First-principles data

According to harmonic transition-state theory on optB88-vdW//rev-vdW-DF2, the reaction CHC(O)CHCC* + O* → CCCHC(C)O* + OH* on Rh(100) (remark: the same calculation in rev-vdW-DF2 missed its lab check on barriers) has a log10 of the forward rate constant in s⁻¹ (200 °C, per site at unit coverages) of 5.1, a log10 of the forward rate constant in s⁻¹ (300 °C, per site at unit coverages) of 6.6, a log10 of the forward rate constant in s⁻¹ (400 °C, per site at unit coverages) of 7.6 and a log10 of the backward rate constant in s⁻¹ (300 °C, per site at unit coverages) of 5.8.

At the harmonic transition-state theory on r2SCAN+rVV10//rev-vdW-DF2 level, the surface reaction IrF6(ads) + Si(ads) → IrF5(ads) + SiF(ads) on Ir(211) bearing 3.7 preadsorbed Si per nm² (surface cell area 1.09 nm²) (remark: the same calculation in rev-vdW-DF2 missed its lab check on clean surfaces' barriers; it may split as it lands; only an estimate, as no saddle converged; may be too fast, as any rise to the separated fragments isn't counted) shows a log10 of the forward rate constant in s⁻¹ (200 °C, per site at unit coverages) of 4.9, a log10 of the forward rate constant in s⁻¹ (300 °C, per site at unit coverages) of 6.2 and a log10 of the forward rate constant in s⁻¹ (400 °C, per site at unit coverages) of 7.2.

According to harmonic transition-state theory on r2SCAN+rVV10//rev-vdW-DF2, TiCl4(ads) → TiCl3(ads) + Cl(ads) on C54 TiSi2(111) (Si termination, N(CH3)2 precoverage 3.7 nm⁻²) (surface cell area 1.36 nm²) (remark: the same calculation in rev-vdW-DF2 missed its lab check on clean surfaces' barriers; the surface itself rearranges; the layer rearranges into a higher form than its reference, and a lower one may exist; may be too fast, as any rise to the separated fragments isn't counted) has a log10 of the forward rate constant in s⁻¹ (200 °C) of -1.6, a log10 of the forward rate constant in s⁻¹ (300 °C) of 0.6, a log10 of the forward rate constant in s⁻¹ (400 °C) of 2.1 and a log10 of the reaction probability per collision from the gas (300 °C, if the layer doesn't block it) of -8.6.

According to harmonic transition-state theory on r2SCAN+rVV10//rev-vdW-DF2, the reaction MoF5* + Si* → MoF4* + SiF* on Si-terminated Mo3Si(110) precovered with 8.9 Si per nm² (1.35 nm² cell) (remark: the same calculation in rev-vdW-DF2 missed its lab check on clean surfaces' barriers; only an estimate, as no saddle converged; may be too fast, as any rise to the separated fragments isn't counted) has a log10 of the forward rate constant in s⁻¹ (200 °C, per site at unit coverages) of 6.3, a log10 of the forward rate constant in s⁻¹ (300 °C, per site at unit coverages) of 7.6 and a log10 of the forward rate constant in s⁻¹ (400 °C, per site at unit coverages) of 8.5.

At the harmonic transition-state theory on rev-vdW-DF2 level, the reaction Ru(cymene)(tmm)* → Ru(CH2C(CH)CH2)(cymene)* + H* on Ru(0001) precovered with 3.8 NH per nm² (1.59 nm² cell, cymene: p-cymene, tmm: trimethylenemethane) (remark: this method missed its lab check on clean surfaces' barriers; may be too fast, as any rise to the separated fragments isn't counted) shows a log10 of the forward rate constant in s⁻¹ (200 °C) of 9.3, a log10 of the forward rate constant in s⁻¹ (300 °C) of 10.1 and a log10 of the forward rate constant in s⁻¹ (400 °C) of 10.6.

At the harmonic transition-state theory on optB88-vdW//rev-vdW-DF2 level, the reaction AlH2(acac)* → AlH(acac)* + H* on Al/Cu-terminated θ-CuAl2(101) (acac: acetylacetonate) (remark: the same calculation in rev-vdW-DF2 missed its lab check on barriers; the surface itself rearranges) shows a log10 of the forward rate constant in s⁻¹ (200 °C) of 10.7, a log10 of the forward rate constant in s⁻¹ (300 °C) of 11.0, a log10 of the forward rate constant in s⁻¹ (400 °C) of 11.3, a log10 of the backward rate constant in s⁻¹ (300 °C, per site at unit coverages) of 8.5 and a log10 of the reaction probability per collision from the gas (300 °C) of 0.0.

At the harmonic transition-state theory on optB88-vdW//rev-vdW-DF2 level, the reaction MoO2Cl2* → MoO2Cl* + Cl* on Mo(321) precovered with 7.2 Cl per nm² (1.11 nm² cell) (remark: the same calculation in rev-vdW-DF2 missed its lab check on clean surfaces' barriers; the layer rearranges into a higher form than its reference, and a lower one may exist; the saddle is mainly another motion than the bond's breaking; may be too fast, as any rise to the separated fragments isn't counted) shows a log10 of the forward rate constant in s⁻¹ (200 °C) of 8.1, a log10 of the forward rate constant in s⁻¹ (300 °C) of 9.0, a log10 of the forward rate constant in s⁻¹ (400 °C) of 9.6 and a log10 of the reaction probability per collision from the gas (300 °C, if the layer doesn't block it) of 0.0.

According to harmonic transition-state theory on rev-vdW-DF2, the elementary step SiHCl3* → SiHCl2* + Cl* on NiSi(111) (Ni/Si termination, CH2CHCH2 precoverage 1.7 nm⁻²) (surface cell area 1.16 nm²) (remark: this method missed its lab check on clean surfaces' barriers; the saddle is mainly another motion than the bond's breaking) has a log10 of the forward rate constant in s⁻¹ (200 °C) of 9.8, a log10 of the forward rate constant in s⁻¹ (300 °C) of 10.1, a log10 of the forward rate constant in s⁻¹ (400 °C) of 10.4 and a log10 of the backward rate constant in s⁻¹ (300 °C, per site at unit coverages) of -2.8.

At the harmonic transition-state theory on r2SCAN+rVV10//rev-vdW-DF2 level, the reaction HfCp2N* → HfCpN* + (Cp)* on Hf/N-terminated HfN(100) (remark: the same calculation in rev-vdW-DF2 missed its lab check on barriers; an adsorbate's ring lies on the surface, and has nearly left its metal) shows a log10 of the forward rate constant in s⁻¹ (200 °C) of 9.3, a log10 of the forward rate constant in s⁻¹ (300 °C) of 10.0 and a log10 of the forward rate constant in s⁻¹ (400 °C) of 10.5.

According to harmonic transition-state theory on r2SCAN+rVV10//rev-vdW-DF2, *Ru(OH) → *RuO + *H on the Al/Ru-terminated RuAl(110) facet (remark: the same calculation in rev-vdW-DF2 missed its lab check on barriers; the slab's lower magnetic state isn't used) has a log10 of the forward rate constant in s⁻¹ (200 °C) of 1.5, a log10 of the forward rate constant in s⁻¹ (300 °C) of 3.3, a log10 of the forward rate constant in s⁻¹ (400 °C) of 4.5 and a log10 of the backward rate constant in s⁻¹ (300 °C, per site at unit coverages) of 2.8.